formula	symmetry	theory	total magnetic moment per atom [μB per atom]
Cr1 H6 Na1 Sr1	F-43m	r²SCAN	0.0
Mo3 O8 Tl1	C2/m	r2SCAN+U	0.0
Fe1 Rh3 V2	Cmmm	r²SCAN	0.1
Al1 Co1 Ni14	Amm2	r²SCAN	0.7
N1 Sc2 Sn1 Ti1	P4/mmm	r²SCAN	0.0
Pd8 Rh1	I4/mmm	r²SCAN	0.5
O8 Pa1 Pu2	P1	r²SCAN	0.5
Br4 I2 Ir1 Tl2	C2/m	r2SCAN+rVV10	0.0